DFT results

the aqueous oxidation of the Ga-As bond of Ga(OH)2(H2O)-AsH2 (a cluster model of GaAs) by H2O2, no further explicit waters, etchant at 1 mol/L, multistep oxidation by LC-ωPBE-D3(BJ)/SMD//B3LYP-D4 (remark: this method missed its lab check; B3LYP-D4 and ωB97M-V disagree, so the saddle may be misplaced; the metal has fewer neighbors than in many solids, so may react far more easily than its film; the metal may hold too few waters; ωB97M-V's barriers on metals are below measured ones) => ΔG‡ at 25 °C (maximum rise in G from the reactants or any prior minimum) 145.8 kJ mol⁻¹, base-10 logarithm of the per-bond Eyring rate in s⁻¹ at 25 °C and an etchant concentration of 1 mol L⁻¹ -12.8
the aqueous oxidation of the Si-Si bond of SiH-Si across the dimer of a nine-atom cage cut from Si(100) and capped with H (a cluster model of silicon) by H2O2, 3 further explicit waters, etchant at 1 mol/L, an alternative to the lowest path found, one-step oxidation by LC-ωPBE-D3(BJ)/SMD//B3LYP-D4 (remark: this method missed its lab check) => ΔG‡ at 25 °C (maximum rise in G from the reactants or any prior minimum) 154.3 kJ mol⁻¹
aqueous oxidation of the Si-Sb bond of SiH2(OH)-SbH2 (a cluster model of antimony-doped silicon) by H2O2, multistep oxidation in 1 M etchant with 3 extra explicit solvent waters by LC-ωPBE-D3(BJ)/SMD//B3LYP-D4 (remark: this method missed its lab check) => ΔG‡ at 25 °C (maximum rise in G from the reactants or any prior minimum) 107.4 kJ mol⁻¹, base-10 logarithm of the per-bond Eyring rate in s⁻¹ at 25 °C and an etchant concentration of 1 mol L⁻¹ -6.0
Ge–Si bond-breaking step for Ge(OSiH3)(SiH3)2-SiH3 + HF2⁻ in aqueous solution (cluster model of the SiGe underlying the native oxide), plus 3 explicit H2O, etchant conc. 1 M, proceeding directly with no adduct on a path other than the lowest found by ωB97M-V/C-PCM//B3LYP-D4 (remark: this method missed its lab check; ωB97M-V's barriers for Ge and SiGe are far above those from measured etch rates) => ΔG‡ at 25 °C (maximum rise in G from the reactants or any prior minimum) 160.1 kJ mol⁻¹
aqueous cleavage of the B-O bond of B(OH)2-OSi(OH)3 (a cluster model of borosilicate glass) by HF with HCl, 3 additional explicit water molecules, 1 M preassociated etchant, alternative associative pathway, not the lowest path found by ωB97M-V/SMD//B3LYP-D4 (remark: this method missed its lab check) => ΔG‡ at 25 °C (maximum rise in G from the reactants or any prior minimum) 38.1 kJ mol⁻¹
the aqueous cleavage of the Ge-O bond of Ge(OH)F2-OGe(OH)3 (a cluster model of GeO2) by water, 3 further explicit waters, in pure water, associative path by LC-ωPBE-D3(BJ)/SMD//B3LYP-D4 (remark: this method missed its lab check) => free energy of activation ΔG_act (25 °C, max. rise from reactants or any prior minimum, even off-path) 24.1 kJ mol⁻¹, log10 k (Eyring, per bond, k in s⁻¹, 25 °C, pure water) 8.6
aqueous cleavage of the Si-O bond of SiF3-OB(OH)3⁻ (a cluster model of borosilicate glass) by acid hydrolysis with H3O⁺, 3 additional explicit water molecules, 1 M etchant, associative mechanism by ωB97M-V/C-PCM//B3LYP-D4 (remark: this method missed its lab check) => ΔG‡ at 25 °C (maximum rise in G from the reactants or any prior minimum) 31.7 kJ mol⁻¹, base-10 logarithm of the per-bond Eyring rate in s⁻¹ at 25 °C and an etchant concentration of 1 mol L⁻¹ 7.2
reaction of the F⁻ anion with Si(GeH3)(OH)2–GeH3 (model compound for SiGe) that cleaves the Si–Ge linkage in water, 3 additional explicit water molecules, 1 M etchant, associative mechanism by ωB97M-V/SMD//B3LYP-D4 (remark: this method missed its lab check; ωB97M-V's barriers for Ge and SiGe are far above those from measured etch rates) => ΔG‡ at 25 °C (maximum rise in G from the reactants or any prior minimum) 41.2 kJ mol⁻¹, base-10 logarithm of the per-bond Eyring rate in s⁻¹ at 25 °C and an etchant concentration of 1 mol L⁻¹ 5.6, log k2 (Eyring, per bond, k2 in M⁻¹ s⁻¹, 25 °C, infinite dilution) 5.6
the aqueous cleavage of the Sc-O bond of Sc(OH)2(H2O)-OSc(OH)2(H2O) (a cluster model of Sc2O3) by F⁻, 3 further explicit waters, etchant at 1 mol/L, an alternative to the lowest path found, a path on which the metal first binds the new group by ωB97M-V/C-PCM//B3LYP-D4 (remark: this method missed its lab check; the metal has fewer neighbors than in many solids, so may react far more easily than its film; the metal may hold too few waters; ωB97M-V's barriers on metals are below measured ones; forms with a further bridge, which can be much lower, were left out) => ΔG‡ at 25 °C (maximum rise in G from the reactants or any prior minimum) 55.7 kJ mol⁻¹
oxidative reaction of H2O2 with the Si–H bond of Si(GeH3)3–H (a molecular model of SiGe) in aqueous medium, 3 additional explicit water molecules, 1 M etchant, single-step oxidation, alternative to the lowest pathway found by r²SCAN-D4/SMD//B3LYP-D4 (remark: this method missed its lab check) => ΔG‡ at 25 °C (maximum rise in G from the reactants or any prior minimum) 95.8 kJ mol⁻¹
aqueous oxidation of the Si-As bond of SiH2(OH)-AsH2 (a cluster model of arsenic-doped silicon) by peracetic acid, multistep oxidation in 1 M etchant with 3 extra explicit solvent waters by LC-ωPBE-D3(BJ)/SMD//B3LYP-D4 (remark: this method missed its lab check; B3LYP-D4 and ωB97M-V disagree, so the saddle may be misplaced) => ΔG‡ at 25 °C (maximum rise in G from the reactants or any prior minimum) 110.7 kJ mol⁻¹, base-10 logarithm of the per-bond Eyring rate in s⁻¹ at 25 °C and an etchant concentration of 1 mol L⁻¹ -6.6
reaction Si(OH)3-OTi(OH)3 + HF2⁻ (aqueous Si–O cleavage, Ti silicate cluster model), plus 3 explicit H2O, etchant conc. 1 M, proceeding associatively on a path other than the lowest found by LC-ωPBE-D3(BJ)/SMD//B3LYP-D4 (remark: this method missed its lab check; the metal has fewer neighbors than in many solids, so may react far more easily than its film; the metal may hold too few waters; forms with a further bridge, which can be much lower, were left out) => ΔG‡ at 25 °C (maximum rise in G from the reactants or any prior minimum) 56.6 kJ mol⁻¹
In(OH)2(H2O)–PH2 + H2O (aqueous In–P cleavage, InP cluster model), no further explicit waters, etchant at 1 mol/L, hydrolysis by ωB97M-V/C-PCM//B3LYP-D4 (remark: this method missed its lab check; a lower path may exist; the metal has fewer neighbors than in many solids, so may react far more easily than its film; the metal may hold too few waters; ωB97M-V's barriers on metals are below measured ones) => ΔG‡ at 25 °C (maximum rise in G from the reactants or any prior minimum) 136.0 kJ mol⁻¹, log10 k (Eyring, per bond, k in s⁻¹, 25 °C, pure water) -11.0
aqueous-phase HF2⁻ attack cleaving the Si–O linkage of a Si(OH)3-OAs(OH)2 cluster representing arsenic-doped oxide, 3 additional explicit water molecules, 1 M etchant, associative mechanism by PBE0-D3(BJ)/SMD//B3LYP-D4 (remark: this method missed its lab check) => ΔG‡ at 25 °C (maximum rise in G from the reactants or any prior minimum) 50.4 kJ mol⁻¹, base-10 logarithm of the per-bond Eyring rate in s⁻¹ at 25 °C and an etchant concentration of 1 mol L⁻¹ 4.0
In–O bond cleavage in InF2(H2O)-OIn(OH)2(H2O) (a cluster model of In2O3) by HCl in aqueous solution, 3 additional explicit water molecules, 1 M pre-associated etchant, alternative to the lowest pathway found, incoming group binds to the metal first by r²SCAN-D4/SMD//B3LYP-D4 (remark: this method missed its lab check; the metal has fewer neighbors than in many solids, so may react far more easily than its film; the metal may hold too few waters; ωB97M-V's barriers on metals are below measured ones; forms with a further bridge, which can be much lower, were left out) => ΔG‡ at 25 °C (maximum rise in G from the reactants or any prior minimum) 52.4 kJ mol⁻¹
reaction of the F⁻ anion with GeH(SiH3)2–SiH3 (model compound for SiGe) that cleaves the Ge–Si linkage in water, plus 3 explicit H2O, etchant conc. 1 M, proceeding directly with no adduct on a path other than the lowest found by r²SCAN-D4/SMD//B3LYP-D4 (remark: this method missed its lab check; rough, as a constrained structure stands in for a saddle; ωB97M-V's barriers for Ge and SiGe are far above those from measured etch rates) => ΔG‡ at 25 °C (maximum rise in G from the reactants or any prior minimum) 181.8 kJ mol⁻¹
OH⁻ attack on the germanium model cluster Ge(GeH3)3-H in water with cleavage of the Ge–H bond, plus 3 explicit H2O, etchant conc. 1 M, proceeding directly with no adduct on a path other than the lowest found by r²SCAN-D4/SMD//B3LYP-D4 (remark: this method missed its lab check; ωB97M-V's barriers for Ge and SiGe are far above those from measured etch rates) => ΔG‡ at 25 °C (maximum rise in G from the reactants or any prior minimum) 118.6 kJ mol⁻¹
reaction in water of the OH⁻ anion with the silicon nitride model compound Si(NH2)3-NHSi(NH2)3 to break the Si–N bond, 3 additional explicit water molecules, 1 M etchant, associative mechanism by ωB97M-V/C-PCM//B3LYP-D4 (remark: this method missed its lab check; ωB97M-V's Si-N barriers are far below those from measured etch rates) => ΔG‡ at 25 °C (maximum rise in G from the reactants or any prior minimum) 87.5 kJ mol⁻¹, base-10 logarithm of the per-bond Eyring rate in s⁻¹ at 25 °C and an etchant concentration of 1 mol L⁻¹ -2.5
Zr–O bond cleavage in ZrF3-OZr(OH)3 (a cluster model of ZrO2) by OH⁻ in aqueous solution, hydrolysis reaction, 3 additional explicit waters, etchant concentration 1 mol/L by ωB97M-V/SMD//B3LYP-D4 (remark: this method missed its lab check; the metal has fewer neighbors than in many solids, so may react far more easily than its film; the metal may hold too few waters; ωB97M-V's barriers on metals are below measured ones; forms with a further bridge, which can be much lower, were left out) => ΔG‡ at 25 °C (maximum rise in G from the reactants or any prior minimum) 62.4 kJ mol⁻¹, base-10 logarithm of the per-bond Eyring rate in s⁻¹ at 25 °C and an etchant concentration of 1 mol L⁻¹ 1.9
aqueous oxidation of the Si-Si bond of SiH2-SiH2 in the ring SiH2(SiH2)3 (a cluster model of amorphous silicon) by H2O2, microsolvated by 3 additional waters, 1 mol/L etchant, concerted oxidation by ωB97M-V/SMD//B3LYP-D4 (remark: this method missed its lab check) => ΔG‡ at 25 °C (maximum rise in G from the reactants or any prior minimum) 116.2 kJ mol⁻¹, base-10 logarithm of the per-bond Eyring rate in s⁻¹ at 25 °C and an etchant concentration of 1 mol L⁻¹ -7.6, log k2 (Eyring, per bond, k2 in M⁻¹ s⁻¹, 25 °C, infinite dilution) -7.6
GeH2(SiH3)–SiH3 + H2O (aqueous Ge–Si cleavage, SiGe cluster model), direct mechanism in pure water, no adduct, 3 extra explicit H2O, alternative to the lowest-energy path found by ωB97M-V/SMD//B3LYP-D4 (remark: this method missed its lab check; ωB97M-V's barriers for Ge and SiGe are far above those from measured etch rates) => ΔG‡ at 25 °C (maximum rise in G from the reactants or any prior minimum) 195.6 kJ mol⁻¹
the aqueous cleavage of the Si-O bond of Si(OSiH3)2(OH)-OSiH3 (a cluster model of SiO2) by NH3, 3 further explicit waters, etchant at 1 mol/L, associative path by LC-ωPBE-D3(BJ)/SMD//B3LYP-D4 (remark: this method missed its lab check) => ΔG‡ at 25 °C (maximum rise in G from the reactants or any prior minimum) 108.8 kJ mol⁻¹, base-10 logarithm of the per-bond Eyring rate in s⁻¹ at 25 °C and an etchant concentration of 1 mol L⁻¹ -6.3
Si–N bond rupture upon HF attack on the silicon nitride model compound Si(OH)3-N(SiH3)2 in aqueous media, 3 additional explicit water molecules, 1 M etchant, associative mechanism by r²SCAN-D4/SMD//B3LYP-D4 (remark: this method missed its lab check; ωB97M-V's Si-N barriers are far below those from measured etch rates) => ΔG‡ at 25 °C (maximum rise in G from the reactants or any prior minimum) 55.0 kJ mol⁻¹, base-10 logarithm of the per-bond Eyring rate in s⁻¹ at 25 °C and an etchant concentration of 1 mol L⁻¹ 3.2
the aqueous cleavage of the Y-O bond of Y(OH)2(H2O)-OSi(OH)3 (a cluster model of a silicate of Y) by H2O2 (keeping its O-O bond), 3 further explicit waters, etchant at 1 mol/L, a path on which the metal first binds the new group by ωB97M-V/C-PCM//B3LYP-D4 (remark: this method missed its lab check; the metal has fewer neighbors than in many solids, so may react far more easily than its film; the metal may hold too few waters; ωB97M-V's barriers on metals are below measured ones; forms with a further bridge, which can be much lower, were left out) => free energy of activation ΔG_act (25 °C, max. rise from reactants or any prior minimum, even off-path) 54.7 kJ mol⁻¹, base-10 logarithm of the per-bond Eyring rate in s⁻¹ at 25 °C and an etchant concentration of 1 mol L⁻¹ 3.2